{"formula": "Mo(110)/double-layer graphene coincidence interface containing O", "case": "energetically preferred site, 1.12 nm² of interface per solute atom, supercell of 16:22 surface unit cells, rotated 6.2°, graphene strain -0.1% and -2.6%", "xc": "r2SCAN+rVV10", "remark": "an idealized interface, with no sites tried inside the graphene", "shortest O-Mo distance from the solute [Å]": 1.97, "shortest O-C distance from the solute [Å]": 2.32, "Bader charge of the O solute [e]": -1.14, "Voronoi volume of the O solute [Å³]": 11.2}